Calculated properties

double perovskite Ca2AlNbO6 (0 1 0) surface, 5.4 Å thick by HISS => electron affinity 1.24 eV
PbGe2Br6, neutral Pb-on-Ge antisite in a sheet, 27-atom cell by HISS => electron affinity 3.90 eV